First-principles data

Within r2SCAN, a Zn atom (bonded to 4 O at 1.89 to 2.08 Å) in non-crystalline In–Ga–Zn oxide with [In]:[Ga]:[Zn] = 1:1:2 (no defects, quench #8) (remark: such values missed their lab check; a learned potential made the glass) is found to have a QCC C_Q for Zn-67 of 20.7 MHz and an EFG asymmetry parameter η of 0.32. an extra hydrogen atom in an interstitial position near the boundary between Al₂O₃ (amorphous) and In₂O₃(001) (bixbyite) (4.9 Å into the amorphous Al2O3 from interface 2, bonded to 1 O at charge +1, bonded to 2 Al at charge -1, Fermi level at the VBM of bixbyite In2O3, against H2 molecules) was studied in HSE06 (remark: one site in one model; its depth differs with its charge; not checked against measurements), where its E_f (q = -1) equals 4.75 eV.